First-principles data

r²SCAN+rVV10 run on 92.3SiO2·2.6B2O3·5.1ZrO2 glass (remark: a learned potential made the glass) finished: material density = 2.330 g cm⁻³, tensile modulus = 64.0 GPa, average coordination number of the cations = 3.98, mean nearest-neighbour bond distance = 1.630 Å, formation energy per atom (E_form) = -2.98 eV/atom
a learned potential run on Ga15Si20S65 glass finished: mass density ρ_m = 2.095 g cm⁻³, total atomic number density = 34.18 atoms/nm³, mean number of nearest neighbours per atom = 2.803
r²SCAN+D3 run on amorphous Si18Ga11S71 (remark: a learned potential made the glass) finished: formation energy per atom (ΔE_f) = -0.486 eV/atom
r²SCAN+rVV10 run on amorphous Pb50Bi15Te35 oxide (remark: a learned potential made the glass) finished: material density = 7.345 g cm⁻³, tensile modulus = 27.6 GPa, average coordination number of the cations = 4.42, mean nearest-neighbour bond distance = 2.265 Å, formation energy per atom (E_form) = -1.22 eV/atom
r2SCAN meta-GGA run on amorphous Si52H48 at 2.115 g/cm³ (remark: a learned potential made the glass) finished: static dielectric constant = 11.2
r²SCAN with HSE06's shift run on amorphous Ta52Pb48 oxide (remark: a learned potential made the glass) finished: computed Tauc optical gap = 3.91 eV, refractive index at a wavelength of 633 nm = 2.192
r²SCAN+rVV10 run on Si0.6Al0.4O1.668N0.088 glass (remark: a learned potential made the glass) finished: material density = 2.517 g cm⁻³, tensile modulus = 89.8 GPa, average coordination number of the cations = 4.10, mean nearest-neighbour bond distance = 1.693 Å, formation energy per atom (E_form) = -2.90 eV/atom
r²SCAN with HSE06's shift run on Ge15As5Sb30Se50 glass (remark: a learned potential made the glass) finished: refractive index at a wavelength of 1550 nm = 3.439
r²SCAN with HSE06's shift run on Ge28Te52S20 glass (remark: a learned potential made the glass; this method failed a lab check: Tauc gap, between like materials) finished: computed Tauc optical gap = 0.653 eV
r²SCAN with HSE06's shift run on As50Te25Se25 glass (remark: a learned potential made the glass; this method failed a lab check: Tauc gap, between like materials) finished: computed Tauc optical gap = 1.01 eV
r2SCAN meta-GGA run on Si0.61B0.39O1.099N0.471 glass (remark: a learned potential made the glass) finished: static dielectric constant = 4.52
r2SCAN meta-GGA run on W51Ta9B40 glass (remark: a learned potential made the glass) finished: material density = 15.41 g cm⁻³, mean number of nearest neighbours = 11.4, mean nearest-neighbour bond distance = 2.592 Å, formation energy per atom (E_form) = -0.0307 eV/atom
r2SCAN meta-GGA run on 63ZnO·20WO3·17SiO2 glass (remark: a learned potential made the glass) finished: static dielectric constant = 10.6
r²SCAN+rVV10 run on amorphous C65B25H10 at 2.823 g/cm³ (remark: a learned potential made the glass) finished: tensile modulus = 501 GPa, mean number of nearest neighbours = 3.92, mean nearest-neighbour bond distance = 1.562 Å, formation energy per atom (E_form) = 0.449 eV/atom, pressure (p) = 19 GPa
r2SCAN meta-GGA run on amorphous Zn35Si30W20Ga15 oxide (remark: a learned potential made the glass) finished: static dielectric constant = 8.65
r²SCAN+rVV10 run on amorphous H42N27Si20C11 at 1.879 g/cm³ (remark: a learned potential made the glass) finished: tensile modulus = 64.2 GPa, mean nearest-neighbour bond distance = 1.757 Å, formation energy per atom (E_form) = -0.548 eV/atom, pressure (p) = 0.34 GPa
r²SCAN with HSE06's shift run on Si0.57Ba0.25Al0.12B0.06O0.555N0.736 glass (remark: a learned potential made the glass) finished: computed Tauc optical gap = 4.32 eV, refractive index at a wavelength of 633 nm = 1.857
r2SCAN meta-GGA run on glassy Fe43Ni35P22 (remark: a learned potential made the glass) finished: material density = 7.457 g cm⁻³, mean number of nearest neighbours = 12.0, mean nearest-neighbour bond distance = 2.518 Å, formation energy per atom (E_form) = -0.193 eV/atom
r²SCAN+rVV10 run on B24C65N11 glass (density 2.388 g/cm³) (remark: a learned potential made the glass) finished: tensile modulus = 283 GPa, mean number of nearest neighbours = 3.18, mean nearest-neighbour bond distance = 1.484 Å, formation energy per atom (E_form) = 0.206 eV/atom, pressure (p) = 1.8 GPa
r²SCAN+rVV10 run on amorphous Hf56Ti33Bi11 oxide (remark: a learned potential made the glass) finished: material density = 7.712 g cm⁻³, tensile modulus = 131 GPa, average coordination number of the cations = 6.14, mean nearest-neighbour bond distance = 2.083 Å, formation energy per atom (E_form) = -3.37 eV/atom
r²SCAN with HSE06's shift run on amorphous Si69Zr24B7 oxynitride with 50% N (remark: a learned potential made the glass) finished: computed Tauc optical gap = 3.88 eV, refractive index at a wavelength of 633 nm = 1.976
r²SCAN with HSE06's shift run on amorphous H50B18N18C14 at 2.080 g/cm³ (remark: a learned potential made the glass; this method failed a lab check: refractive index) finished: refractive index at a wavelength of 633 nm = 1.998
r2SCAN meta-GGA run on amorphous Fe32B29Co29Hf10 (remark: a learned potential made the glass) finished: material density = 8.869 g cm⁻³, mean number of nearest neighbours = 11.9, mean nearest-neighbour bond distance = 2.459 Å, formation energy per atom (E_form) = -0.119 eV/atom
r²SCAN with HSE06's shift run on amorphous Ge30In20As12Te38 (remark: a learned potential made the glass) finished: refractive index at a wavelength of 1550 nm = 4.773
r²SCAN+rVV10 run on 42La2O3·26.1Al2O3·31.9HfO2 glass (remark: a learned potential made the glass) finished: material density = 6.022 g cm⁻³, tensile modulus = 97.1 GPa, average coordination number of the cations = 5.93, mean nearest-neighbour bond distance = 2.259 Å, formation energy per atom (E_form) = -3.60 eV/atom
r²SCAN+rVV10 run on Ge37As6Te20Se37 glass (remark: a learned potential made the glass) finished: material density = 4.830 g cm⁻³, tensile modulus = 22.3 GPa, mean number of nearest neighbours = 2.80, mean nearest-neighbour bond distance = 2.500 Å, formation energy per atom (E_form) = -0.0768 eV/atom
r2SCAN meta-GGA run on amorphous Ge40Se32S28 (remark: a learned potential made the glass) finished: static dielectric constant = 11.1
r²SCAN with HSE06's shift run on As50P8Se42 glass (remark: a learned potential made the glass; this method failed a lab check: Tauc gap, between like materials) finished: computed Tauc optical gap = 1.26 eV
r2SCAN meta-GGA run on 43.2In2O3·40SnO2·16.8Ga2O3 glass (remark: a learned potential made the glass) finished: static dielectric constant = 14.2
r²SCAN with HSE06's shift run on Hf0.5Sc0.35Al0.15O0.7N0.7 glass (remark: a learned potential made the glass) finished: computed Tauc optical gap = 3.47 eV, refractive index at a wavelength of 633 nm = 2.382
a learned potential run on Ga13Ge19Te27.2S40.8 glass finished: mass density ρ_m = 4.023 g cm⁻³, total atomic number density = 34.29 atoms/nm³, mean number of nearest neighbours per atom = 2.766
r²SCAN with HSE06's shift run on In9Ge36As6Se49 glass (remark: a learned potential made the glass) finished: refractive index at a wavelength of 1550 nm = 3.503